Computed values

Calculations on H₂ on Ru(0001) with 6.9 preadsorbed CH₃ per nm² (1.02 nm² cell) with rev-vdW-DF2 yield a nearest surface Ru distance from adsorbate H of 1.73 Å and a H–H bond length in the adsorbate of 0.93 Å.